Simulation summary

Compound  Symmetry  Theory  Formation energy [eV per atom]
FeSbTe  P2$_1$/c  HSE  0.17